Computed values

r2SCAN+rVV10 predicts that Se8TaZr3 [R-3m] has an average volume of zirconium atoms by Bader partitioning of 13.3 Å³, an average volume of tantalum atoms by Bader partitioning of 13.6 Å³ and an average volume of selenium atoms by Bader partitioning of 31.0 Å³. r2SCAN+U predicts that Na2Ba6Mn2Ta2O17 [P-3m1] has an average volume of sodium atoms by Bader partitioning of 7.3 Å³, an average volume of barium atoms by Bader partitioning of 23.3 Å³, an average volume of manganese atoms by Bader partitioning of 7.6 Å³, an average volume of tantalum atoms by Bader partitioning of 8.9 Å³ and an average volume of oxygen atoms by Bader partitioning of 14.7 Å³. r2SCAN+rVV10 predicts that Br5MgNaRb2 [Cmc21] has an average volume of rubidium atoms by Bader partitioning of 28.2 Å³, an average volume of sodium atoms by Bader partitioning of 10.2 Å³, an average volume of magnesium atoms by Bader partitioning of 6.3 Å³ and an average volume of bromine atoms by Bader partitioning of 42.6 Å³. r2SCAN meta-GGA gives BaGa2Ge2Sr2 [Immm] an average volume of barium atoms by Bader partitioning of 28.2 Å³, an average volume of strontium atoms by Bader partitioning of 22.4 Å³, an average volume of gallium atoms by Bader partitioning of 25.1 Å³ and an average volume of germanium atoms by Bader partitioning of 39.1 Å³. r2SCAN meta-GGA predicts that CaPd2Ti [P4/mmm] has an average volume of calcium atoms by Bader partitioning of 13.9 Å³, an average volume of titanium atoms by Bader partitioning of 10.2 Å³ and an average volume of palladium atoms by Bader partitioning of 25.2 Å³. r2SCAN meta-GGA gives CoFeIrV [Pmmm] an average volume of vanadium atoms by Bader partitioning of 9.2 Å³, an average volume of iron atoms by Bader partitioning of 10.9 Å³, an average volume of cobalt atoms by Bader partitioning of 11.5 Å³ and an average volume of iridium atoms by Bader partitioning of 18.4 Å³. r2SCAN+rVV10 gives Te8TiZr4 [C2/m] an average volume of zirconium atoms by Bader partitioning of 15.4 Å³, an average volume of titanium atoms by Bader partitioning of 12.0 Å³ and an average volume of tellurium atoms by Bader partitioning of 36.7 Å³. r2SCAN meta-GGA gives B10CaH4Li4O20 [Pnc2] an average volume of lithium atoms by Bader partitioning of 3.1 Å³, an average volume of calcium atoms by Bader partitioning of 12.3 Å³, an average volume of hydrogen atoms by Bader partitioning of 3.2 Å³, an average volume of boron atoms by Bader partitioning of 1.3 Å³ and an average volume of oxygen atoms by Bader partitioning of 14.4 Å³.